Calculated properties

AcHSnZn (P3m1) / r2SCAN + spin-orbit coupling / r2SCAN gap with the coupling 0.40 eV
BO3PSr3 (P63/mmc) / r2SCAN meta-GGA / electron mass (in the ab plane) 0.34 m_e / electron mass (along c) 0.51 m_e
La2S6TbTl3 (C2/m) / HSE06 hybrid DFT (remark: 4f levels left out) / calculated band gap 2.37 eV
thortveitite-type Mg2As2O7 (C2/m) / r2SCAN meta-GGA / energy above hull 0.0 meV/atom / cohesive energy 4.69 eV/atom / density 3.97 g/cm³ [experiment: density = 4.004 g/cm³ (thortveitite type, X-ray density)]
AcN4SrTc (P21/m) / r2SCAN meta-GGA / distance to the next valence band 0.00 eV
CeCs2Cu3F12 (R-3m) / r2SCAN+U / other spins edge below the valence band top 0.08 eV / other spins edge above the conduction band bottom 0.00 eV
CuGaIrRh (F-43m) / r2SCAN meta-GGA / colour CIELAB (L*) 78 / colour CIELAB (a*) 1 / colour CIELAB (b*) 3 / colour CIELAB (C*) 3
Ba2ZrTiO6 (Fm-3m) / r2SCAN meta-GGA / highest NQR line (O) 0.183 MHz